First-principles data

Task: estimate the DFT-r2SCAN result for Sr2Pt3CuSi4 (P-4m2).
Answer: first-neighbor distance r(Pt–Si) 2.46 Å, first-neighbor distance r(Cu–Si) 2.47 Å and first-neighbor distance r(Sr–Si) 3.27 Å

Q: What does r²SCAN+rVV10 give for cubic RaPo (Fm-3m)?
A: The mean atoms-in-molecules (AIM) charge on Ra is 1.41 e and the mean atoms-in-molecules (AIM) charge on Po is -1.41 e.

Task: estimate the r²SCAN+rVV10 result for orthorhombic CsLiGd₂S₄ (Cmcm).
Answer: electric field gradient Vzz at Cs -4.64 ×10²¹ V/m², asymmetry parameter η of the Cs EFG tensor 0.72, magnitude of the Cs quadrupole coupling constant 0.385 MHz, maximum cesium nuclear quadrupole resonance (NQR) frequency 0.078 MHz, electric field gradient Vzz at Li -0.083 ×10²¹ V/m² and asymmetry parameter η of the Li EFG tensor 0.29

Q: What does r²SCAN+rVV10 give for hexagonal K₃As (P6₃/mmc)?
A: The me* (∥ ab) is 0.19 m_e and the conduction-band effective mass along c is 0.14 m_e.